RPBE//r2SCAN+rVV10 run on α-cristobalite SiO2(101) with 4.9 single silanols per nm², etch step (*O)3Si(OH) + HF(g) → (*O)3SiF + H2O(g) (HF replacing OH, with a neighbouring group of the surface as the proton's relay), 1.63 nm² cell (remark: not checked against measurements) finished: adsorption energy before reaction (negative if bound) = -0.40 eV, reaction energy (from the separated reactants to the separated products) = -0.38 eV, reaction energy (from the separated reactants to the separated products, at the best site found) = -0.43 eV, reaction energy (from the separated reactants to the adsorbed products, before desorption) = -0.36 eV, desorption energy of the gaseous product = -0.02 eV
HSE06-D3(BJ)//r2SCAN+rVV10 with a ωB97M-V cluster correction run on silicon (100)-(2×1) surface, dimer dangling bonds each saturated by one H, reaction Si-H* + MoO2Cl2 → Si-MoO2Cl* + HCl (ligand exchange on a hydrogen-ended surface), 1.18 nm² cell (remark: not checked against measurements) finished: adsorption energy before reaction (negative if bound) = -0.60 eV, reaction energy (from the separated reactants to the separated products) = 0.41 eV, reaction energy (from the separated reactants to the adsorbed products, before desorption) = 0.15 eV, desorption energy of the gaseous product = 0.25 eV
ωB97M-V//r2SCAN+rVV10 run on hydroxylated α-Al2O3(0001), with 5.1 terminal OH and 5.1 bridging OH per nm², etch step *Al + *OH + HF(g) → *Al-F + H2O(g) (HF turning OH into H2O), 1.37 nm² cell (remark: not checked against measurements) finished: adsorption energy before reaction (negative if bound) = -0.80 eV, reaction energy (from the separated reactants to the separated products) = -0.50 eV, reaction energy (from the separated reactants to the adsorbed products, before desorption) = -1.41 eV, desorption energy of the gaseous product = 0.91 eV
rev-vdW-DF2//r2SCAN+rVV10 run on Cl-covered Si0.5Ge0.5(001)-2×1, strained to the lattice of Si (−2.0%), reaction SiCl2(g) + Cl* → SiCl3* (insertion in a surface bond) at a surface Si atom, 2.36 nm² cell (remark: not checked against measurements; one random arrangement of the alloy) finished: adsorption energy before reaction (negative if bound) = -0.28 eV, reaction energy (from the separated reactants to the product) = -1.34 eV
RPBE//r2SCAN+rVV10 run on pristine W(110) surface, reaction N2H4 → NH2* + NH2* (dissociative adsorption), 1.13 nm² cell (remark: not checked against measurements) finished: adsorption energy before reaction (negative if bound) = -1.02 eV, reaction energy (from the separated reactants to the product) = -3.21 eV, reaction energy (from the separated reactants to the product, at the best site found) = -3.63 eV
ωB97M-V//r2SCAN+rVV10 run on H/In₀.₂₅Ga₀.₇₅N(0001), reaction Mg(C5H5)2(g) + H* → MgC5H5* + C5H6(g) (exchange with a surface group; the molecule's C atom bonds to the surface group's H atom, and the rest of the molecule stays on the surface) at a surface Ga atom, H on three top atoms in four, 1.11 nm² cell (remark: not checked against measurements; one random arrangement of the alloy) finished: adsorption energy before reaction (negative if bound) = -1.11 eV, reaction energy (from the separated reactants to the separated products) = 0.54 eV, reaction energy (from the separated reactants to the adsorbed products, before desorption) = -0.37 eV, desorption energy of the gaseous product = 0.91 eV
HSE06-D3(BJ)//r2SCAN+rVV10 with a ωB97M-V cluster correction run on β-Si₃N₄(0001) functionalized with 6.0 NH₂ and 6.0 NH per square nanometer, reaction N-H* + SiH2(NHtBu)2 → N-SiH(NHtBu)2* + H2 (first ligand exchange), 1.50 nm² cell (remark: not checked against measurements) finished: adsorption energy before reaction (negative if bound) = -0.67 eV, reaction energy (from the separated reactants to the separated products) = -1.18 eV, reaction energy (from the separated reactants to the adsorbed products, before desorption) = -1.26 eV, desorption energy of the gaseous product = 0.09 eV
rev-vdW-DF2//r2SCAN+rVV10 run on clean InAs(110) surface, reaction Ga(CH3)3(g) → Ga(CH3)2* + CH3* (dissociative adsorption; Ga(CH3)2 goes to the As atom and CH3 to the In atom) at two bonded surface atoms (bare In and bare As), 1.57 nm² cell (remark: not checked against measurements) finished: adsorption energy before reaction (negative if bound) = -0.81 eV, reaction energy (from the separated reactants to the product) = -0.90 eV
HSE06-D3(BJ)//r2SCAN+rVV10 run on H-covered AlN(0001)-(2×2) surface with N adatoms, reaction Al(CH3)3(g) + H* → Al(CH3)2* + CH4(g) (exchange with a surface group; the molecule's C atom bonds to the surface group's H atom, and the rest of the molecule stays on the surface) at a surface N adatom, 1.00 nm² cell (remark: not checked against measurements) finished: adsorption energy before reaction (negative if bound) = -2.04 eV, reaction energy (from the separated reactants to the separated products) = -1.49 eV, reaction energy (from the separated reactants to the adsorbed products, before desorption) = -1.73 eV, desorption energy of the gaseous product = 0.24 eV
rev-vdW-DF2//r2SCAN+rVV10 run on clean AlAs(110) surface, reaction Mg(C5H5)2(g) → MgC5H5* + C5H5* (dissociative adsorption; MgC5H5 goes to the As atom and C5H5 to the Al atom) at two bonded surface atoms (bare Al and bare As), 1.36 nm² cell (remark: not checked against measurements) finished: adsorption energy before reaction (negative if bound) = -1.07 eV, reaction energy (from the separated reactants to the product, at the best site found) = -0.97 eV
ωB97M-V//r2SCAN+rVV10 run on chlorine-terminated Si(001)-2×1 surface with one carbon atom just beneath the reaction site, reaction SiCl2(g) + Cl* → SiCl3* (insertion in a surface bond) at a surface Si atom, 2.36 nm² cell (remark: not checked against measurements) finished: adsorption energy before reaction (negative if bound) = -0.35 eV, reaction energy (from the separated reactants to the product) = -1.19 eV
ωB97M-V//r2SCAN+rVV10 run on OH-terminated amorphous HfO₂ (6.7 OH/nm²), reaction O-H* + AlMe2(OiPr) → O-AlMe(OiPr)* + CH4 (first ligand exchange), 1.19 nm² cell (remark: not checked against measurements; one patch of a glass that a learned potential made) finished: adsorption energy before reaction (negative if bound) = -2.59 eV, reaction energy (from the separated reactants to the separated products) = -3.21 eV, reaction energy (from the separated reactants to the separated products, at the best site found) = -3.90 eV, reaction energy (from the separated reactants to the adsorbed products, before desorption) = -3.55 eV, desorption energy of the gaseous product = 0.34 eV
ωB97M-V//r2SCAN+rVV10 run on adsorbate-free InP(110), etch step NF3(g) → F (on 1 In) + NF2 (on 1 P) (NF3 breaking its N-F bond), 1.47 nm² cell (remark: not checked against measurements) finished: adsorption energy before reaction (negative if bound) = -0.27 eV, reaction energy (from the separated reactants to the product) = -2.20 eV
r2SCAN+rVV10 run on pristine Ir(111) surface, reaction Pt(MeCp)Me3 → C9H15Pt* + H* (dissociative adsorption), 1.02 nm² cell (remark: not checked against measurements) finished: adsorption energy before reaction (negative if bound) = -1.34 eV, reaction energy (from the separated reactants to the product) = -1.84 eV, reaction energy (from the separated reactants to the product, at the best site found) = -1.89 eV